* (001) facet of monoclinic-phase HfO₂, fluorinated to 7.6 bridging F per nm², surface Hf atom (bonded to 4 O and 2 F, and to F of the adsorbate; 0.9 Å below the adsorbate-free surface's top heavy atom) beside intact adsorbed SiF4, surface concentration Γ = 0.95 nm⁻²: r2SCAN ΔSCF on r2SCAN+rVV10 geometries (remark: its lab check passed, but had no case like this; one of several forms of this termination; the surface is metastable, as it has a lower form; at best metastable, as a reacted form is lower; less sure for a transition metal in a compound) core-level Hf 4f7/2 binding-energy shift (relative to the substrate's own line) 0.40 eV, initial-state part of the Hf 4f7/2 shift (relative to the substrate's own line) 0.05 eV, final-state (screening) part of the Hf 4f7/2 shift (relative to the substrate's own line) 0.35 eV